Relaxed structures from a DFT study of Li on Al's site next to Si on Al's site in AlN (P63mc)

They can include metastable forms and reference structures, such as a clean host or a free molecule. Learned potentials proposed many of the starting structures, and made any amorphous part.

A periodic cell (Al148LiN150Si, charge +1), relaxed in DD-r2SCAN (23.6% exact exchange):
300
Lattice="15.468 0 0 -7.734 13.3956 0 0 0 14.8518" pbc="T T T"
Al 0 1.786 0.002
Al 3.091 1.788 0.003
Al 6.184 1.787 0
Al -1.54 4.471 0.015
Al 1.544 4.466 0.008
Al 4.637 4.465 0
Al -3.093 7.146 0.005
Al 3.091 7.143 0.003
Al 6.185 7.145 0
Al 9.279 7.147 0
Al -1.547 9.825 0.004
Al 1.546 9.823 0.001
Al -6.188 12.504 -0.001
Al -3.095 12.505 0
Al -0.001 12.504 -0.001
N -0.004 1.784 1.886
N 3.09 1.791 1.895
N 6.186 1.788 1.891
N 9.281 1.787 1.892
N 12.375 1.775 1.877
N -1.546 4.48 1.928
N 1.542 4.477 1.902
N 4.637 4.467 1.891
N 7.731 4.466 1.89
N 10.819 4.471 1.878
N -3.09 7.146 1.9
N 3.084 7.142 1.903
N 6.183 7.143 1.893
N 9.282 7.145 1.893
N 0.002 7.15 1.871
N -4.64 9.825 1.888
N -1.54 9.82 1.904
N 1.542 9.82 1.9
N 4.639 9.821 1.89
N 7.733 9.822 1.889
N -6.188 12.503 1.889
N -3.092 12.503 1.893
N 0 12.504 1.891
N 3.092 12.498 1.891
N 6.187 12.498 1.89
Al 12.37 3.568 2.39
Al 1.544 0.893 2.479
Al 4.638 0.896 2.474
Al 7.731 0.895 2.473
Al 10.826 0.888 2.465
Al 13.926 0.888 2.47
Al 0.004 3.561 2.52
Al 3.089 3.577 2.48
Al 6.183 3.573 2.472
Al 9.275 3.573 2.465
Al 4.637 6.249 2.473
Al -1.533 6.277 2.495
Al 1.529 6.259 2.459
Al 7.732 6.252 2.472
Al 10.83 6.255 2.468
Al -3.099 8.937 2.477
Al 0.002 8.919 2.46
Al 3.096 8.932 2.473
Al 6.188 8.93 2.472
Al 9.281 8.933 2.471
Al -4.642 11.613 2.473
Al -1.546 11.613 2.473
Al 1.544 11.61 2.47
Al 4.642 11.607 2.472
Al 7.736 11.608 2.472
N 12.175 3.455 4.293
N 1.555 0.875 4.368
N 4.641 0.896 4.366
N 7.734 0.894 4.366
N 10.82 0.88 4.362
N 13.926 0.876 4.365
N 0.063 3.514 4.365
N 3.094 3.595 4.371
N 6.184 3.576 4.364
N 9.274 3.575 4.362
N 1.447 6.316 4.398
N 4.62 6.256 4.367
N 7.735 6.253 4.366
N 10.85 6.262 4.367
N -1.461 6.436 4.38
N 0.02 8.852 4.4
N 3.096 8.932 4.365
N 6.187 8.928 4.364
N 9.282 8.933 4.364
N -3.104 8.954 4.366
N -4.638 11.611 4.364
N -1.537 11.599 4.366
N 1.538 11.596 4.365
N 4.64 11.605 4.365
N 7.737 11.602 4.365
Li -1.47 4.538 4.761
Al 0.009 1.787 4.945
Al 3.087 1.792 4.943
Al 6.185 1.788 4.949
Al 1.512 4.447 4.948
Al 7.72 4.47 4.95
Al 6.182 7.146 4.948
Al -3.076 7.177 4.948
Si -0.015 7.161 4.944
Al 9.281 7.156 4.948
Al 4.647 9.822 4.95
Al 7.734 9.82 4.949
Al -6.184 12.498 4.95
Al -3.094 12.504 4.946
Al 3.09 12.485 4.948
Al 6.195 12.488 4.949
Al 12.383 1.703 4.972
Al 9.278 1.784 4.95
Al 4.638 4.468 4.952
Al 10.766 4.511 4.978
Al 3.088 7.16 4.954
Al -4.648 9.835 4.95
Al -1.559 9.821 4.951
Al 1.567 9.822 4.957
Al 0 12.505 4.951
N 0.006 7.158 6.73
N 0.004 1.766 6.846
N 3.093 1.789 6.838
N 6.189 1.788 6.84
N 9.284 1.788 6.842
N 12.375 1.774 6.845
N 1.554 4.473 6.839
N 4.644 4.469 6.842
N 7.733 4.467 6.84
N 10.82 4.471 6.847
N 3.09 7.148 6.837
N 6.185 7.144 6.838
N 9.283 7.145 6.839
N -3.099 7.159 6.837
N -4.644 9.827 6.841
N -1.544 9.823 6.836
N 1.552 9.825 6.839
N 4.641 9.821 6.84
N 7.733 9.82 6.84
N -6.186 12.495 6.842
N -3.092 12.502 6.838
N 0.002 12.503 6.841
N 3.093 12.498 6.838
N 6.187 12.497 6.842
N -1.553 4.461 7.047
Al 1.555 0.881 7.424
Al 4.641 0.895 7.423
Al 7.731 0.894 7.426
Al 10.818 0.88 7.432
Al 13.931 0.881 7.436
Al 0.055 3.53 7.42
Al 12.312 3.532 7.449
Al 3.104 3.572 7.422
Al 6.186 3.573 7.428
Al 9.265 3.57 7.434
Al 1.56 6.247 7.414
Al -1.556 6.313 7.409
Al 4.643 6.252 7.426
Al 7.732 6.254 7.425
Al 10.824 6.263 7.435
Al -3.102 8.947 7.428
Al 3.1 8.933 7.431
Al 6.189 8.93 7.427
Al 9.279 8.933 7.427
Al 0.006 8.956 7.416
Al -4.64 11.612 7.428
Al -1.547 11.616 7.425
Al 1.547 11.613 7.429
Al 4.642 11.606 7.428
Al 7.736 11.605 7.427
N 1.549 0.892 9.316
N 4.641 0.894 9.314
N 7.734 0.893 9.316
N 10.828 0.892 9.319
N 13.92 0.891 9.322
N 0.001 3.57 9.31
N 3.092 3.575 9.313
N 6.187 3.573 9.317
N 9.281 3.574 9.32
N 12.371 3.571 9.323
N -1.537 6.26 9.292
N 1.536 6.259 9.297
N 4.637 6.253 9.315
N 7.734 6.252 9.316
N 10.83 6.253 9.32
N -3.093 8.932 9.314
N 0 8.921 9.298
N 3.093 8.931 9.316
N 6.186 8.93 9.317
N 9.282 8.93 9.317
N -4.638 11.61 9.317
N -1.545 11.608 9.314
N 1.545 11.608 9.316
N 4.639 11.608 9.317
N 7.734 11.608 9.317
Al 0.003 1.779 9.904
Al 3.095 1.787 9.901
Al 6.186 1.787 9.902
Al 9.278 1.785 9.905
Al 12.375 1.777 9.913
Al -1.542 4.466 9.898
Al 1.549 4.469 9.897
Al 4.64 4.466 9.902
Al 7.73 4.467 9.905
Al 10.821 4.47 9.914
Al 0.005 7.148 9.913
Al 3.093 7.146 9.899
Al 6.186 7.145 9.903
Al 9.278 7.147 9.904
Al -3.095 7.15 9.901
Al -4.642 9.826 9.904
Al -1.547 9.825 9.899
Al 1.548 9.823 9.9
Al 4.642 9.823 9.904
Al 7.734 9.823 9.903
Al -6.186 12.501 9.902
Al -3.093 12.504 9.902
Al -0.001 12.504 9.903
Al 3.093 12.499 9.905
Al 6.188 12.497 9.904
N 0 1.789 11.792
N 3.093 1.788 11.791
N 6.186 1.787 11.792
N 9.28 1.786 11.793
N 12.374 1.788 11.799
N -1.547 4.469 11.785
N 1.544 4.468 11.786
N 4.638 4.466 11.792
N 7.733 4.466 11.793
N 10.829 4.466 11.8
N -3.089 7.144 11.788
N -0.002 7.145 11.794
N 3.09 7.143 11.789
N 6.185 7.144 11.793
N 9.281 7.144 11.793
N -4.639 9.823 11.794
N -1.545 9.823 11.788
N 1.544 9.822 11.789
N 4.638 9.822 11.794
N 7.734 9.823 11.792
N -6.187 12.503 11.792
N -3.093 12.503 11.792
N 0 12.502 11.793
N 3.092 12.501 11.793
N 6.187 12.501 11.792
Al 1.548 0.894 12.377
Al 4.639 0.894 12.378
Al 7.731 0.893 12.377
Al 10.824 0.891 12.377
Al 13.924 0.89 12.376
Al 0 3.574 12.379
Al 3.092 3.573 12.377
Al 6.185 3.573 12.377
Al 9.277 3.571 12.377
Al 12.378 3.574 12.383
Al 1.548 6.25 12.38
Al -1.549 6.25 12.382
Al 4.639 6.252 12.377
Al 7.733 6.252 12.378
Al 10.828 6.256 12.377
Al -3.092 8.932 12.378
Al -0.001 8.934 12.38
Al 3.092 8.929 12.378
Al 6.187 8.93 12.377
Al 9.28 8.932 12.378
Al -4.64 11.611 12.377
Al -1.548 11.61 12.378
Al 1.545 11.609 12.377
Al 4.64 11.608 12.378
Al 7.735 11.609 12.377
N 1.546 0.895 14.266
N 4.638 0.895 14.269
N 7.732 0.893 14.268
N 10.824 0.891 14.267
N 13.923 0.89 14.264
N -0.003 3.577 14.272
N 3.088 3.574 14.269
N 6.184 3.573 14.268
N 9.277 3.572 14.266
N 12.379 3.575 14.281
N -1.548 6.25 14.27
N 1.546 6.251 14.268
N 4.637 6.253 14.27
N 7.733 6.252 14.269
N 10.829 6.257 14.268
N -3.091 8.93 14.271
N -0.001 8.933 14.268
N 3.091 8.929 14.271
N 6.186 8.93 14.268
N 9.281 8.931 14.268
N -4.64 11.611 14.267
N -1.548 11.608 14.271
N 1.545 11.607 14.27
N 4.64 11.609 14.268
N 7.734 11.609 14.266
Al 9.278 1.786 14.85
Al 12.376 1.776 14.837
Al 7.729 4.466 14.85
Al 10.82 4.47 14.838
Al 0 7.146 14.839
Al -4.641 9.826 14.85
Al 4.641 9.823 14.85
Al 3.093 12.5 14.85
Al 6.189 12.5 14.85
Al 7.734 9.824 14.85

A periodic cell (Al148LiN150Si, net moment 1 μB), relaxed in DD-r2SCAN (23.6% exact exchange):
300
Lattice="15.468 0 0 -7.734 13.3956 0 0 0 14.8518" pbc="T T T"
Al 0.006 1.79 -0.001
Al 3.089 1.788 -0.001
Al 1.544 4.466 -0.001
Al -3.09 7.149 0
Al 3.091 7.136 0
Al 6.181 7.149 -0.001
Al -1.546 9.82 0.003
Al 1.563 9.818 0.005
Al 4.629 9.805 0.008
Al 7.734 9.821 0.001
Al 6.185 12.517 0
N 3.101 12.486 1.781
N 0.003 1.788 1.892
N 3.084 1.789 1.893
N 6.167 1.791 1.893
N 12.386 1.785 1.885
N -1.546 4.465 1.89
N 1.544 4.467 1.891
N 4.633 4.469 1.892
N 7.719 4.479 1.893
N 10.84 4.478 1.894
N -3.088 7.149 1.894
N 0.002 7.146 1.89
N 3.09 7.144 1.892
N 9.28 7.147 1.891
N 6.178 7.152 1.892
N -4.64 9.823 1.891
N -1.545 9.817 1.894
N 1.551 9.822 1.889
N 4.637 9.819 1.891
N 7.731 9.824 1.892
N -6.19 12.502 1.889
N -3.092 12.502 1.889
N 0.001 12.487 1.89
N 6.183 12.502 1.887
N 9.278 1.785 2.11
Al 1.546 0.893 2.476
Al 4.628 0.895 2.47
Al 7.672 0.867 2.461
Al 10.879 0.873 2.451
Al 13.933 0.896 2.474
Al 0 3.574 2.475
Al 3.09 3.574 2.475
Al 6.182 3.576 2.47
Al 9.278 3.64 2.458
Al 12.375 3.577 2.47
Al 1.545 6.25 2.476
Al -1.546 6.251 2.474
Al 4.638 6.25 2.476
Al 7.727 6.26 2.47
Al 10.833 6.261 2.471
Al -3.094 8.93 2.477
Al -0.002 8.927 2.476
Al 3.092 8.922 2.481
Al 6.189 8.928 2.479
Al 9.282 8.93 2.473
Al -4.64 11.61 2.471
Al -1.553 11.6 2.471
Al 1.536 11.6 2.462
Al 4.656 11.593 2.465
Al 7.737 11.608 2.474
N 10.831 0.877 4.34
N 1.558 11.613 4.347
N 4.631 11.614 4.348
N 1.544 0.892 4.367
N 4.636 0.892 4.364
N 7.728 0.889 4.356
N 13.921 0.892 4.362
N -0.001 3.571 4.367
N 3.091 3.572 4.367
N 6.184 3.573 4.365
N 9.281 3.576 4.356
N 12.374 3.569 4.363
N -1.546 6.251 4.366
N 1.546 6.252 4.368
N 4.638 6.253 4.367
N 7.732 6.256 4.364
N 10.828 6.254 4.365
N -3.094 8.932 4.368
N 0.002 8.932 4.366
N 3.093 8.93 4.367
N 6.185 8.934 4.368
N 9.279 8.933 4.366
N -4.642 11.61 4.364
N -1.546 11.608 4.363
N 7.73 11.61 4.364
Al 6.181 1.789 4.947
Al 9.278 1.786 4.932
Al 12.377 1.786 4.945
Al -1.548 4.465 4.95
Al 4.638 4.465 4.95
Al 7.729 4.468 4.946
Al 10.83 4.468 4.946
Al 9.28 7.145 4.949
Al 1.548 9.823 4.949
Al -3.095 12.503 4.949
Al 0 12.5 4.944
Al 6.186 12.504 4.948
Al 0 1.786 4.952
Al 3.092 1.786 4.95
Al 1.545 4.465 4.952
Al -3.094 7.145 4.951
Al -0.001 7.144 4.952
Al 3.092 7.142 4.954
Al 6.186 7.145 4.952
Al -4.641 9.824 4.951
Al -1.548 9.823 4.952
Al 4.638 9.823 4.95
Al 7.734 9.824 4.952
Al -6.188 12.502 4.951
Al 3.093 12.499 4.961
N -0.003 1.785 6.843
N 3.092 1.785 6.841
N 6.189 1.784 6.837
N 9.282 1.784 6.823
N 12.371 1.783 6.834
N -1.549 4.464 6.84
N 1.545 4.465 6.842
N 4.639 4.466 6.84
N 7.735 4.465 6.836
N 10.826 4.464 6.837
N -3.094 7.144 6.841
N -0.001 7.145 6.843
N 3.092 7.146 6.844
N 6.186 7.145 6.842
N 9.28 7.145 6.839
N -4.641 9.824 6.842
N -1.546 9.824 6.842
N 1.547 9.826 6.838
N 4.639 9.826 6.84
N 7.733 9.824 6.843
N -6.189 12.502 6.842
N -3.093 12.502 6.84
N 0.003 12.502 6.834
N 3.093 12.503 6.843
N 6.184 12.501 6.838
Al 1.546 0.893 7.427
Al 4.641 0.893 7.426
Al 7.737 0.895 7.426
Al 10.823 0.898 7.429
Al 13.918 0.892 7.428
Al -0.002 3.572 7.427
Al 3.093 3.572 7.426
Al 6.188 3.572 7.424
Al 9.28 3.569 7.425
Al 12.372 3.571 7.425
Al 7.735 6.25 7.426
Al -1.548 6.251 7.427
Al 1.545 6.251 7.428
Al 4.64 6.25 7.427
Al 10.826 6.25 7.425
Al -3.094 8.93 7.427
Al 0 8.931 7.428
Al 3.093 8.931 7.428
Al 6.187 8.93 7.427
Al 9.281 8.929 7.427
Al -4.64 11.61 7.428
Al -1.546 11.611 7.426
Al 1.544 11.61 7.428
Al 4.642 11.609 7.43
Al 7.733 11.61 7.428
N 1.546 0.892 9.317
N 4.641 0.892 9.315
N 7.739 0.894 9.316
N 10.824 0.896 9.316
N 13.917 0.891 9.32
N -0.002 3.572 9.317
N 3.093 3.572 9.316
N 6.187 3.572 9.311
N 9.28 3.566 9.314
N 12.373 3.569 9.315
N -1.547 6.25 9.317
N 1.546 6.251 9.318
N 4.64 6.251 9.317
N 7.734 6.25 9.315
N 10.827 6.25 9.314
N -3.093 8.931 9.317
N 0.002 8.932 9.319
N 3.093 8.932 9.321
N 6.185 8.931 9.319
N 9.28 8.93 9.318
N -4.64 11.61 9.319
N -1.544 11.612 9.317
N 1.546 11.609 9.315
N 4.641 11.609 9.318
N 7.731 11.611 9.321
Al -0.001 1.786 9.902
Al 3.095 1.786 9.902
Al 6.19 1.787 9.904
Al 9.28 1.788 9.929
Al 12.369 1.786 9.91
Al -1.55 4.464 9.903
Al 1.546 4.464 9.901
Al 4.642 4.463 9.902
Al 7.735 4.462 9.905
Al 10.824 4.463 9.905
Al -3.096 7.143 9.902
Al -0.002 7.144 9.902
Al 3.094 7.142 9.901
Al 6.188 7.141 9.902
Al 9.281 7.141 9.904
Al -4.64 9.823 9.903
Al -1.547 9.825 9.902
Al 1.546 9.826 9.905
Al 4.64 9.824 9.904
Al 7.735 9.822 9.902
Al -6.186 12.503 9.904
Al -3.091 12.505 9.905
Al 0.001 12.507 9.909
Al 3.092 12.506 9.89
Al 6.185 12.503 9.907
N -0.001 1.785 11.791
N 3.092 1.786 11.791
N 6.185 1.789 11.785
N 9.288 1.781 11.822
N 12.369 1.781 11.801
N -1.549 4.464 11.794
N 1.545 4.465 11.792
N 4.638 4.466 11.791
N 7.73 4.465 11.787
N 10.831 4.466 11.786
N -3.093 7.145 11.791
N 0 7.147 11.794
N 3.092 7.145 11.792
N 6.185 7.147 11.792
N 9.28 7.143 11.794
N -4.64 9.824 11.794
N -1.546 9.823 11.792
N 1.549 9.83 11.804
N 4.639 9.828 11.802
N 7.734 9.823 11.794
N -6.189 12.501 11.796
N -3.089 12.502 11.797
N 0.011 12.495 11.798
N 3.095 12.497 11.772
N 6.179 12.498 11.807
Al 1.548 0.894 12.377
Al 4.645 0.897 12.384
Al 7.728 0.896 12.425
Al 10.828 0.875 12.402
Al 13.92 0.897 12.382
Al -0.002 3.572 12.376
Al 3.094 3.571 12.377
Al 6.19 3.571 12.38
Al 9.281 3.578 12.425
Al 12.366 3.571 12.379
Al 1.546 6.249 12.375
Al 4.641 6.249 12.376
Al 7.734 6.245 12.383
Al 10.828 6.247 12.383
Al -1.55 6.251 12.376
Al -3.093 8.93 12.377
Al -0.002 8.933 12.375
Al 3.093 8.926 12.376
Al 6.189 8.929 12.376
Al 9.282 8.927 12.378
Al -4.637 11.61 12.378
Al -1.54 11.611 12.383
Al 1.56 11.621 12.361
Al 4.625 11.614 12.364
Al 7.734 11.607 12.377
N 10.94 0.716 14.28
N 7.637 0.84 14.26
N 1.543 0.892 14.267
N 4.618 0.896 14.271
N 13.939 0.893 14.27
N -0.001 3.573 14.267
N 3.088 3.575 14.268
N 6.178 3.579 14.269
N 12.37 3.555 14.27
N 9.285 3.68 14.263
N -1.543 6.252 14.268
N 1.545 6.252 14.266
N 4.635 6.255 14.268
N 7.718 6.273 14.271
N 10.844 6.271 14.271
N -3.088 8.933 14.268
N 0.014 8.944 14.269
N 3.093 8.925 14.268
N 6.176 8.946 14.268
N 9.279 8.934 14.269
N -4.64 11.609 14.269
N -1.531 11.589 14.273
N 4.561 11.626 14.303
N 7.716 11.608 14.27
N 1.652 11.654 14.299
Li 9.277 1.778 14.624
Al 6.195 1.781 14.84
Al 12.373 1.765 14.843
Al -1.554 4.46 14.848
Al 4.641 4.464 14.85
Al 7.747 4.46 14.839
Al 10.811 4.465 14.842
Al 0.002 7.146 14.85
Al 9.281 7.139 14.846
Al -6.189 12.503 14.848
Al -3.083 12.507 14.844
Al 0 12.536 14.848
Si 3.111 12.509 14.844
Al -4.638 9.822 14.85

A periodic cell (Al148LiN150Si, charge -1), relaxed in DD-r2SCAN (23.6% exact exchange):
300
Lattice="15.468 0 0 -7.734 13.3956 0 0 0 14.8518" pbc="T T T"
Al 0.002 1.789 0.003
Al 3.091 1.787 0.002
Li 9.258 1.79 0.015
Al 12.358 1.762 0.001
Al -1.56 4.457 -0.001
Al 1.543 4.465 0.001
Al 4.646 4.461 0
Al -3.092 7.147 0.004
Al 0.001 7.147 0
Al 3.091 7.137 0.003
Al 6.183 7.147 0.002
Al -4.638 9.822 0
Al -1.545 9.823 0.006
Al 1.562 9.826 0.007
Al 4.628 9.808 0.011
Al 7.733 9.821 0.003
Al -6.189 12.504 -0.001
Al 6.18 12.519 0.002
Al 0.003 12.552 0.002
N 3.101 12.489 1.781
N 0.001 1.786 1.895
N 3.087 1.787 1.895
N 6.175 1.789 1.895
N 12.381 1.782 1.891
N -1.547 4.465 1.892
N 1.544 4.467 1.894
N 4.635 4.468 1.893
N 7.725 4.474 1.895
N 10.834 4.474 1.896
N -3.09 7.149 1.896
N 0.001 7.146 1.892
N 3.091 7.145 1.894
N 9.28 7.148 1.892
N 6.181 7.151 1.894
N -4.64 9.824 1.893
N -1.546 9.82 1.896
N 1.551 9.824 1.891
N 4.638 9.82 1.894
N 7.732 9.824 1.893
N -6.19 12.502 1.891
N -3.093 12.501 1.89
N 0.002 12.493 1.892
N 6.184 12.501 1.888
N 9.281 1.784 2.046
Al 10.806 0.919 2.449
Al 1.546 0.894 2.477
Al 4.643 0.897 2.47
Al 7.749 0.91 2.456
Al 13.919 0.898 2.475
Al -0.003 3.573 2.476
Al 3.094 3.572 2.475
Al 6.193 3.569 2.468
Al 9.278 3.553 2.453
Al 12.364 3.571 2.468
Al -1.549 6.25 2.474
Al 1.545 6.25 2.477
Al 4.641 6.249 2.476
Al 7.733 6.246 2.47
Al 10.827 6.247 2.471
Al -3.094 8.93 2.478
Al -0.002 8.931 2.476
Al 3.092 8.925 2.481
Al 6.189 8.928 2.479
Al 9.282 8.928 2.474
Al -4.638 11.611 2.472
Al -1.544 11.612 2.471
Al 1.537 11.613 2.459
Al 4.647 11.605 2.464
Al 7.735 11.609 2.475
N 1.559 11.613 4.348
N 4.635 11.609 4.35
N 1.544 0.892 4.369
N 4.631 0.891 4.366
N 7.709 0.879 4.374
N 10.853 0.865 4.359
N 13.928 0.891 4.365
N 0 3.572 4.368
N 3.09 3.573 4.368
N 6.183 3.574 4.366
N 9.281 3.598 4.375
N 12.375 3.57 4.365
N -1.545 6.252 4.367
N 1.546 6.252 4.369
N 4.638 6.254 4.368
N 7.73 6.26 4.366
N 10.83 6.259 4.367
N -3.094 8.932 4.37
N 0.002 8.932 4.367
N 3.093 8.929 4.368
N 6.185 8.934 4.369
N 9.28 8.934 4.367
N -4.643 11.609 4.366
N -1.549 11.604 4.365
N 7.731 11.609 4.366
Al 3.093 1.786 4.949
Al 6.184 1.784 4.944
Al 9.279 1.785 4.874
Al 12.374 1.781 4.943
Al -1.551 4.463 4.949
Al 4.641 4.464 4.947
Al 7.735 4.468 4.943
Al 10.824 4.468 4.944
Al -3.095 7.145 4.95
Al 9.28 7.144 4.947
Al 1.548 9.827 4.947
Al 4.639 9.824 4.949
Al -3.093 12.504 4.947
Al -0.002 12.506 4.941
Al 6.185 12.504 4.947
Al 0 1.786 4.952
Al 1.545 4.464 4.952
Al -0.001 7.145 4.952
Al 3.093 7.143 4.954
Al 6.187 7.145 4.95
Al -4.641 9.824 4.951
Al -1.548 9.824 4.951
Al 7.734 9.824 4.952
Al -6.188 12.502 4.951
Al 3.097 12.504 4.96
N -0.001 1.785 6.844
N 3.091 1.786 6.842
N 6.182 1.787 6.838
N 9.283 1.784 6.802
N 12.377 1.785 6.836
N -1.546 4.466 6.841
N 1.545 4.466 6.843
N 4.636 4.467 6.839
N 7.729 4.469 6.837
N 10.832 4.468 6.838
N -3.093 7.146 6.842
N 0 7.145 6.844
N 3.092 7.146 6.845
N 6.185 7.147 6.842
N 9.28 7.147 6.839
N -4.641 9.824 6.843
N -1.546 9.823 6.843
N 1.547 9.823 6.838
N 4.64 9.825 6.841
N 7.733 9.825 6.845
N -6.189 12.502 6.844
N -3.095 12.501 6.84
N 0.002 12.496 6.835
N 3.095 12.497 6.845
N 6.185 12.501 6.839
Al 1.546 0.893 7.428
Al 4.642 0.894 7.424
Al 7.741 0.897 7.404
Al 10.82 0.9 7.409
Al 13.917 0.893 7.427
Al -0.002 3.572 7.427
Al 3.094 3.572 7.426
Al 6.187 3.572 7.419
Al 9.28 3.564 7.403
Al 12.372 3.571 7.422
Al 7.734 6.249 7.424
Al 10.826 6.25 7.423
Al -1.549 6.251 7.427
Al 1.545 6.251 7.428
Al 4.641 6.25 7.427
Al -3.094 8.93 7.427
Al 0 8.932 7.427
Al 3.092 8.932 7.428
Al 6.186 8.93 7.428
Al 9.281 8.929 7.428
Al -4.639 11.61 7.428
Al -1.545 11.612 7.425
Al 1.544 11.609 7.425
Al 4.641 11.61 7.429
Al 7.732 11.61 7.429
N 1.545 0.893 9.319
N 4.638 0.892 9.313
N 7.737 0.893 9.3
N 10.825 0.895 9.301
N 13.918 0.891 9.32
N -0.002 3.572 9.318
N 3.092 3.572 9.316
N 6.184 3.574 9.306
N 9.28 3.568 9.298
N 12.375 3.57 9.311
N -1.547 6.251 9.318
N 1.545 6.252 9.319
N 4.639 6.252 9.317
N 7.734 6.253 9.312
N 10.827 6.253 9.312
N -3.093 8.931 9.318
N 0.002 8.931 9.32
N 3.093 8.932 9.322
N 6.185 8.932 9.32
N 9.28 8.931 9.319
N -4.64 11.61 9.32
N -1.546 11.611 9.315
N 1.546 11.607 9.311
N 4.643 11.608 9.318
N 7.731 11.611 9.323
Al -0.003 1.786 9.904
Al 3.096 1.785 9.903
Al 6.192 1.787 9.896
Al 9.28 1.788 9.912
Al 12.364 1.785 9.905
Al -1.552 4.463 9.904
Al 1.546 4.463 9.903
Al 4.643 4.462 9.902
Al 7.736 4.46 9.897
Al 10.822 4.461 9.897
Al -3.097 7.142 9.904
Al -0.002 7.144 9.904
Al 3.094 7.143 9.903
Al 6.189 7.141 9.904
Al 9.28 7.14 9.905
Al -4.64 9.823 9.905
Al -1.547 9.827 9.904
Al 1.546 9.828 9.906
Al 4.64 9.825 9.906
Al 7.734 9.822 9.904
Al -6.187 12.503 9.905
Al -3.09 12.506 9.906
Al 0.002 12.51 9.901
Al 3.09 12.51 9.885
Al 6.184 12.504 9.909
N -0.003 1.784 11.793
N 3.092 1.786 11.792
N 6.184 1.791 11.774
N 9.287 1.781 11.795
N 12.367 1.782 11.794
N -1.549 4.464 11.794
N 1.544 4.465 11.793
N 4.637 4.467 11.791
N 7.727 4.466 11.774
N 10.832 4.466 11.774
N -3.094 7.146 11.792
N -0.001 7.147 11.796
N 3.092 7.145 11.793
N 6.185 7.147 11.793
N 9.28 7.143 11.794
N -4.64 9.824 11.795
N -1.546 9.825 11.793
N 1.549 9.83 11.805
N 4.639 9.829 11.803
N 7.733 9.823 11.795
N -6.189 12.501 11.797
N -3.089 12.503 11.797
N 0.011 12.495 11.787
N 3.093 12.498 11.764
N 6.178 12.499 11.808
Al 1.547 0.895 12.38
Al 4.651 0.9 12.385
Al 7.735 0.902 12.422
Al 10.816 0.881 12.407
Al 13.913 0.899 12.385
Al -0.004 3.572 12.379
Al 3.095 3.571 12.379
Al 6.194 3.569 12.378
Al 9.279 3.57 12.421
Al 12.361 3.569 12.378
Al -1.551 6.25 12.378
Al 1.545 6.25 12.377
Al 4.642 6.248 12.378
Al 7.735 6.239 12.385
Al 10.826 6.24 12.385
Al -3.092 8.93 12.38
Al -0.002 8.935 12.378
Al 3.093 8.928 12.378
Al 6.188 8.929 12.379
Al 9.282 8.925 12.38
Al -4.636 11.611 12.381
Al -1.535 11.616 12.385
Al 1.559 11.627 12.361
Al 4.62 11.619 12.368
Al 7.732 11.608 12.38
N 7.627 0.836 14.235
N 9.283 3.692 14.236
N 10.95 0.71 14.262
N 1.542 0.893 14.27
N 4.616 0.898 14.271
N 13.938 0.895 14.272
N -0.002 3.574 14.269
N 3.087 3.576 14.27
N 6.178 3.579 14.265
N 12.368 3.554 14.268
N -1.543 6.252 14.27
N 1.544 6.253 14.268
N 4.634 6.255 14.269
N 7.716 6.274 14.271
N 10.845 6.271 14.271
N -3.088 8.933 14.27
N 0.014 8.944 14.271
N 3.092 8.925 14.27
N 6.176 8.946 14.27
N 9.279 8.934 14.271
N -4.64 11.609 14.271
N -1.53 11.589 14.273
N 4.561 11.624 14.303
N 7.716 11.609 14.271
N 1.652 11.655 14.297
Al 6.208 1.778 14.845
Al 7.757 4.451 14.844
Al 10.799 4.455 14.847
Al 9.281 7.134 14.847
Al -3.079 12.51 14.846
Si 3.109 12.519 14.849
